Within hybrid DFT (HSE06), Ca2AlSn3Ge4 (space group Cm) is found to have an electronic density of states near the Fermi level (within about 0.4 eV) of 0.172 states/eV per atom.
Within hybrid DFT (HSE06), V2ReCuAs2 (space group Imma) is found to have an electronic density of states near the Fermi level (within about 0.4 eV) of 0.356 states/eV per atom and a highest Γ-point phonon frequency of the simulation cell of 337.2 cm^-1.
Within DFT (PBEsol), TaWGeSi3 (space group P4mm) is found to have an electronic density of states near the Fermi level (within about 0.4 eV) of 0.238 states/eV per atom.
Within DFT (PBEsol), Ti2TaW5 (space group C2/m) is found to have an electronic density of states near the Fermi level (within about 0.4 eV) of 0.882 states/eV per atom, a G_VRH of 79.54 GPa, a VRH-averaged elastic modulus E of 215.5 GPa, a highest Γ-point phonon frequency of the simulation cell of 294.8 cm^-1, an E_mix (ref. TiW3 and TiTa3, both Immm) of 6.511 meV/atom and a Poisson's ratio (Voigt–Reuss–Hill average) of 0.354.
Ti4MoS5Se5 (space group P3m1) was studied in MN15-L, where its electronic density of states near the Fermi level (within about 0.4 eV) equals 0.306 states/eV per atom.
Within DFT (PBEsol), Mn2NiPt9 (space group P-3m1) (+0.8% biaxial strain in the (0001) plane) is found to have an electronic density of states near the Fermi level (within about 0.4 eV) of 1.103 states/eV per atom, a spin polarization ratio near the Fermi energy of 1.01 %, a largest local spin magnetic moment μ_spin of 3.744 μB, an E(ε) − E(0) of 2.584 meV/atom and a mean in-plane stress (negative in compression) of 3.509 GPa.
Bi3GaO (space group Pm-3m) was studied in DFT (PBEsol), where its electronic density of states near the Fermi level (within about 0.4 eV) equals 0.708 states/eV per atom and its highest Γ-point phonon frequency of the simulation cell equals 256.1 cm^-1.
W3TaGeSi7 (space group P4mm) was studied in rVV10, where its electronic density of states near the Fermi level (within about 0.4 eV) equals 0.206 states/eV per atom.
Within HISS, YLuZrP3 (space group Cmcm) is found to have an electronic density of states near the Fermi level (within about 0.4 eV) of 0.209 states/eV per atom and an E_mix (ref. Y2ZrP3 and Lu2ZrP3, both I4/mmm) of 2.799 meV/atom.
Within DFT (PBEsol), Mn3FeAl6 (space group Amm2) is found to have an electronic density of states near the Fermi level (within about 0.4 eV) of 0.754 states/eV per atom, a spin polarization ratio near the Fermi energy of -60.91 %, a G_VRH of 74.28 GPa, a VRH-averaged elastic modulus E of 191.7 GPa, a highest Γ-point phonon frequency of the simulation cell of 394.7 cm^-1 and a largest local spin magnetic moment μ_spin of 1.606 μB.
TaNb5C6 (space group P-6) was studied in DFT (r2SCAN), where its electronic density of states near the Fermi level (within about 0.4 eV) equals 0.488 states/eV per atom and its highest Γ-point phonon frequency of the simulation cell equals 784.0 cm^-1.
Mo3AlCN (space group P-3m1) was studied in WC, where its electronic density of states near the Fermi level (within about 0.4 eV) equals 0.803 states/eV per atom.
Within DFT (LDA), Pd5Pt3Si4 (space group I-42m) is found to have an electronic density of states near the Fermi level (within about 0.4 eV) of 0.373 states/eV per atom.
Sr3Ca3CoCu2Al3 (space group Cm) (at 1 GPa) was studied in r²SCAN+rVV10, where its electronic density of states near the Fermi level (within about 0.4 eV) equals 0.832 states/eV per atom.
Mg2Y6Ga3Si (space group I4mm) (biaxially strained by -0.8% in the (001) plane) was studied in SCAN, where its electronic density of states near the Fermi level (within about 0.4 eV) equals 0.619 states/eV per atom.
Within DFT (PBEsol), HfMoZrCN2 (space group Cmcm) is found to have an electronic density of states near the Fermi level (within about 0.4 eV) of 0.527 states/eV per atom.
BaSrMg4Ag6 (space group P6/mmm) was studied in DFT (PBEsol), where its electronic density of states near the Fermi level (within about 0.4 eV) equals 0.472 states/eV per atom, its highest Γ-point phonon frequency of the simulation cell equals 266.3 cm^-1 and its E_mix (ref. SrMg2Ag3 and BaMg2Ag3, both P6/mmm) equals -1.722 meV/atom.
CaY3Au4Li4 (space group Cm) was studied in DFT (r2SCAN), where its electronic density of states near the Fermi level (within about 0.4 eV) equals 0.622 states/eV per atom, its highest Γ-point phonon frequency of the simulation cell equals 410.1 cm^-1 and its E_mix (ref. CaAuLi and YAuLi, both Imm2) equals -4.391 meV/atom.
Cd3Pt6CoNi2 (space group C2/m) was studied in hybrid DFT (HSE06), where its electronic density of states near the Fermi level (within about 0.4 eV) equals 0.282 states/eV per atom, its spin polarization ratio near the Fermi energy equals -14.25 % and its largest local spin magnetic moment μ_spin equals 2.673 μB.
discandium carbide (space group R-3m) was studied in DFT (r2SCAN), where its electronic density of states near the Fermi level (within about 0.4 eV) equals 0.618 states/eV per atom and its highest Γ-point phonon frequency of the simulation cell equals 592.2 cm^-1.
Pd4Mg3In5 (space group P-43m) was studied in DFT (r2SCAN), where its electronic density of states near the Fermi level (within about 0.4 eV) equals 0.430 states/eV per atom.
Ca10CuAg (space group I4/mmm) (biaxially strained by +1.2% in the (110) plane) was studied in DFT (PBEsol), where its electronic density of states near the Fermi level (within about 0.4 eV) equals 1.053 states/eV per atom, its E(ε) − E(0) equals 1.538 meV/atom and its mean in-plane stress (negative in compression) equals 0.538 GPa.
Ni3Sb (space group Pm-3m) was studied in AM05, where its electronic density of states near the Fermi level (within about 0.4 eV) equals 0.782 states/eV per atom.
Within DFT (LDA), ZrVAs (space group Fmmm) is found to have an electronic density of states near the Fermi level (within about 0.4 eV) of 0.663 states/eV per atom.
Ca2PdPtGa4Sn2 (space group Amm2) was studied in DFT (PBEsol), where its electronic density of states near the Fermi level (within about 0.4 eV) equals 0.357 states/eV per atom, its G_VRH equals 22.46 GPa, its VRH-averaged elastic modulus E equals 61.00 GPa, its highest Γ-point phonon frequency of the simulation cell equals 219.3 cm^-1, its E_mix (ref. CaPdGa2Sn and CaPtGa2Sn, both I4mm) equals 0.445 meV/atom and its Poisson's ratio (Voigt–Reuss–Hill average) equals 0.358.
Sc4HfZrIn2 (space group I4/mmm) was studied in hybrid DFT (HSE06), where its electronic density of states near the Fermi level (within about 0.4 eV) equals 0.714 states/eV per atom, its G_VRH equals 48.15 GPa, its VRH-averaged elastic modulus E equals 119.6 GPa, its highest Γ-point phonon frequency of the simulation cell equals 242.3 cm^-1, its E_mix (ref. Sc2ZrIn and Sc2HfIn, both P4/mmm) equals 0.239 meV/atom and its Poisson's ratio (Voigt–Reuss–Hill average) equals 0.242.
Within DFT (PBEsol), MgLaAgSi2 (space group F222) is found to have an electronic density of states near the Fermi level (within about 0.4 eV) of 0.395 states/eV per atom.
niobium indium carbide (space group R3m) was studied in BEEF-vdW, where its electronic density of states near the Fermi level (within about 0.4 eV) equals 0.416 states/eV per atom.
Cu3AuIn8 (space group Pm-3m) was studied in WC, where its electronic density of states near the Fermi level (within about 0.4 eV) equals 0.328 states/eV per atom.
Within hybrid DFT (HSE06), Ti3FeRh2 (space group P4/mmm) is found to have an electronic density of states near the Fermi level (within about 0.4 eV) of 0.394 states/eV per atom.
NiPdAu2In8 (space group I4/mmm) was studied in hybrid DFT (HSE06), where its electronic density of states near the Fermi level (within about 0.4 eV) equals 0.304 states/eV per atom.
Al3InTe4 (space group Pm-3m) was studied in PBEsol+D3(BJ), where its electronic density of states near the Fermi level (within about 0.4 eV) equals 0.374 states/eV per atom, its highest Γ-point phonon frequency of the simulation cell equals 175.4 cm^-1 and its E_mix (ref. InTe and AlTe, both Fm-3m) equals 31.49 meV/atom.